trigonal In2Ga6Sn (space group P-3m1) by r2SCAN => interband ε2 (0.5 eV) 215, interband ε2 (0.75 eV) 160, interband ε2 (1 eV) 114, interband ε2 (1.25 eV) 75, interband ε2 (1.5 eV) 55, interband ε2 (2 eV) 27
hexagonal Ta2InB (space group P63/mmc) by r2SCAN => interband ε2 (0.5 eV) 27, interband ε2 (0.75 eV) 33, interband ε2 (1 eV) 29, interband ε2 (1.25 eV) 26, interband ε2 (1.5 eV) 22, interband ε2 (2 eV) 16
cubic Co2AuS4 (space group Fd-3m) by r2SCAN => interband ε2 (3 eV) 10, interband ε2 (5 eV) 4.1
hexagonal Ce3TiSb5 (space group P63/mcm) by r2SCAN+rVV10 => interband ε2 (0.5 eV) 36, interband ε2 (0.75 eV) 30, interband ε2 (1 eV) 20, interband ε2 (1.25 eV) 20, interband ε2 (1.5 eV) 22, interband ε2 (2 eV) 21
tetragonal Sr2MgPd3Ge4 (space group P-4m2) by r2SCAN => interband ε2 (0.5 eV) 68, interband ε2 (0.75 eV) 39, interband ε2 (1 eV) 24, interband ε2 (1.25 eV) 20, interband ε2 (1.5 eV) 18, interband ε2 (2 eV) 9.4
monoclinic La4Au2In5 (space group P2/m) by r2SCAN => interband ε2 (3 eV) 11, interband ε2 (5 eV) 5.8
HfTiRuIr (space group F-43m) by r2SCAN => interband ε2 (0.5 eV) 62, interband ε2 (0.75 eV) 27, interband ε2 (1 eV) 18, interband ε2 (1.25 eV) 16, interband ε2 (1.5 eV) 15, interband ε2 (2 eV) 19
orthorhombic Ba3Au2Ga2 (space group Immm) by r2SCAN => interband ε2 (0.5 eV) 51, interband ε2 (0.75 eV) 34, interband ε2 (1 eV) 28, interband ε2 (1.25 eV) 26, interband ε2 (1.5 eV) 21, interband ε2 (2 eV) 11